Simulation summary

- Mg$_2$HfIn$_3$ (#65): r2SCAN meta-GGA (remark: metallic, and in good metals electrons carry most of the heat) bulk over shear modulus 1.68, longitudinal sound speed 4.13 km/s, transverse sound speed 2.38 km/s, mean sound speed 2.64 km/s, Debye temperature 283 K, minimum lattice thermal conductivity 0.64 W/(m K)
- Sr$_2$RuIrO$_6$ (#148): r2SCAN meta-GGA energy above hull 26 meV/atom, cohesive energy 5.33 eV/atom, density 7.68 g/cm³, formation energy with spin-orbit coupling -1.940 eV/atom
- La$_2$AuO$_4$ (#139): r2SCAN meta-GGA reflectance (450 nm) 12 %, reflectance (550 nm) 6 %, reflectance (633 nm) 32 %, reflectance (650 nm) 43 %
- La2BiRhO6 (P21/c): r2SCAN meta-GGA electron density of states mass 2.9 m_e, effective density of conduction states at 300 K 1.2e+20 per cm³, distance to the next conduction band 0.00 eV, hole mass 3.0 m_e, hole density of states mass 4.7 m_e, effective density of valence states at 300 K 2.5e+20 per cm³
- Sc$_4$PtCu$_3$ (#166): r2SCAN meta-GGA calculated band gap 0.00 eV
- Mn3Fe2 (P4132): r2SCAN meta-GGA states at the Fermi level per eV per atom of its element (Mn 3d) 0.57, states at the Fermi level per eV per atom of its element (Fe 3d) 0.82
- Sr$_2$YRh$_4$Sn$_3$ (#115): r2SCAN meta-GGA states at Fermi level with spin-orbit coupling 0.48 per eV per atom
- BaMg$_2$Al (#63): r2SCAN meta-GGA mean Bader charge (Ba) 1.09 e, mean Bader charge (Mg) 0.87 e, mean Bader charge (Al) -2.83 e